Simulation summary

When Mg segregated at the Σ5 (310)[001] symmetric tilt grain boundary in bcc W (W substitutional site, 1.2 Å off the boundary plane, 1 solute/0.79 nm²) is calculated with r²SCAN (remark: this method missed its lab check), the solute segregation energy, referenced to a substitutional site in bulk W (negative values favour segregation) is -0.29 eV.